According to r2SCAN meta-GGA, Ag2SrGeS4 in Pmn21 has a mass density of 4.34 g/cm³ and a cohesive energy of 3.75 eV atom⁻¹. Experimentally, Ag2SrGeS4 (tetragonal, I-42m) has a density of 4.688 g/cm³ (calculated from X-ray cell). At the r2SCAN meta-GGA level, InMnKS₃ in No. 160 shows a mass density of 3.65 g/cm³ and a cohesive energy of 3.68 eV atom⁻¹. At the r2SCAN meta-GGA level, Cs3NbO2(O2)2 in P2 shows a V/N of 22.3 Å³ per atom. According to r2SCAN meta-GGA, AlCuPt₂ in No. 225 has a V/N of 13.8 Å³ per atom. At the r2SCAN+U+rVV10 level, V₃Cl₅F in No. 2 shows a net magnetic moment μ of 0.00 μB per atom. At the DFT (PBE) level, O3-VLiO₂ shows a mass density of 4.23 g/cm³, an energy relative to the most stable decomposition products of 12 meV/atom, a cohesive energy of 5.55 eV atom⁻¹ and a total density of states (TDOS) at EF of 0.28 per eV per atom. As measured, it has a density of 4.4 g/cm³. According to DFT (PBE), HoAu3 in I4/mmm (remark: 4f moments left out) has a net magnetic moment μ of 0.00 μB per atom. According to r2SCAN+U, RuCrBa₂O₆ in No. 164 has a V/N of 14.3 Å³ per atom.